Compound & Symmetry & System & Functional & min. optical phonon freq. at Γ (imag. as negative) [cm⁻¹] \\
\hline
δ-AuSn & P63/mmc & +1% uniaxial strain along [0001], other dimensions held & PBEsol & 53.20 \\
ordered Hg$_{0.25}$Zn$_{0.75}$S$_{0.5}$Se$_{0.5}$ & Pm & under uniaxial strain of +2% in the [100] direction & Stillinger-Weber (force field) & 66.15 \\